First-principles data

1. bare (0001)-oriented cobalt surface, ordered monolayer of the thiol C4H10S (R-SH → RS* + ½ H2, R = butyl), 3.81 molecules per nm², 1 per cell: rev-vdW-DF2 (remark: not checked against measurements) energy of reaction per attached molecule starting from the unfunctionalised substrate and the gas (negative if downhill) -1.99 eV, areal reaction energy ΔE/A (uncoated surface and gas as reference, ΔE < 0 favorable) -7.6 eV/nm², work function of the bare surface 5.23 eV
2. bare RuAl(110) surface, surface Al atom (bonded to 6 Ru and 4 Al, and to Al of the adsorbate; 0.1 Å below the adsorbate-free surface's top heavy atom) beside intact adsorbed AlMe3, coverage 1.00 per nm²: r2SCAN ΔSCF on r2SCAN+rVV10 geometries (remark: its lab check passed, but had no case like this; its calibration, in a metal, may not carry over) Al 2p3/2 core-level binding energy relative to E_F (calibrated against one experimental peak) 71.72 eV
3. amorphous InGaO_x (In/Ga = 1/2), In atom (bonded to 5 O; to 6 O without the defect; 2.97 Å from the defect) at interstitial H (charge -1; as H on metal; nearest metals Ga at 1.5 Å, In at 3.0 Å, In at 3.0 Å, Ga at 3.1 Å and Ga at 3.2 Å): r2SCAN meta-GGA (remark: not checked against measurements; a learned potential made the glass; usually not the lowest form at this charge; without the cell's charged background, about 0.2 eV higher per unit of positive charge; with the core hole its sign may differ) initial-state contribution to the In 1s binding energy shift from the average over In atoms in the defect-free film 0.18 eV, initial-state In 1s core-level binding energy shift relative to the same atom in the defect-free structure 0.15 eV
4. Pca2_1 Hf0.5Zr0.5O2 (011) slab in vacuum (8 cation layers), polar axis c, Hf and Zr in alternate planes, with 1 × (NH2⁻ added on the positive face and H⁺ added on the negative face) per 37 Å² cell: one-shot HSE06 on r2SCAN+rVV10 orbitals and geometries (remark: not checked against measurements; sensitive to the arrangement of H; the k-mesh can miss a band edge) electron affinity χ of the positively poled surface, referenced to the bulk conduction band minimum 2.04 eV, EA (bulk band edge, negative polar face) 1.11 eV
5. bare Ru(0001) against SiOCH (modelled by methylated amorphous SiO2 with 2.8 Si-CH3 and 1.4 OH per nm²), initial uptake of tricarbonyl(trimethylenemethane)ruthenium after the inhibitor 1,2,4-triazole (100 Pa; a layer with a one-molecule gap in each cell wherever it stays), precursor at 10 Pa: transition-state theory on r2SCAN+rVV10 (no better than guessing on published processes) (remark: this method missed its lab check on sticking probabilities; first steps on ideal surfaces, not a film's selectivity; one patch of a glass that a learned potential made; the slab may have a lower form; this approach missed its lab check on selectivity; uptake on Ru(0001) is rough; uptake on SiOCH may be too low) log10 of the relative uptake rate on Ru(0001) versus SiOCH at 150 °C 11.0
6. bare TiSi2 (C54) (001), reaction hexyne → C6H9* + H* (by C-H scission; hexyne = 3-hexyne), 1.57 nm² cell, gas at 10 Pa: transition-state theory on r2SCAN+rVV10 (remark: this method missed its lab check on sticking probabilities; the adsorbed molecule has a nearly broken bond; the slab has a lower form) Arrhenius activation energy E_a with the adsorbed state as initial state, T = 250 °C 0.57 eV, log10 of the prefactor of the reaction from the adsorbed state in s⁻¹ at 250 °C 13.0, log10[k(250 °C)/s⁻¹] for the adsorbed precursor state reacting 7.5
7. thermal ALD of RhSi on Si-terminated MnP-type RhSi(011) (axes b < a < c) from Rh(C2H4)2Cp, then SiCl4, then H2, doses: 10 Pa for 2 s then 100 Pa for 10 s then 100 Pa for 10 s, with 5 s purges: a mean-field microkinetic model on r2SCAN+rVV10//rev-vdW-DF2 (worse than guessing on published processes) (remark: this model missed its lab check; the model has no sink for the precursor's carbon, so any that stays limits growth; self-limited growth, off the film's composition) net growth per cycle of rhodium at a deposition temperature of 400 °C 0.61 atoms/nm², net growth per cycle of silicon at a deposition temperature of 400 °C 0.29 atoms/nm²
8. elementary step cyclo[C(CH2CH3)(SiCl)CHCHCHCH]* → C5H4Et* + SiCl* on the NiSi(111) surface terminated by both nickel and silicon: RPBE//rev-vdW-DF2 (remark: not checked against measurements; the surface itself rearranges) ΔE_r (each adsorbed species calculated separately) -0.78 eV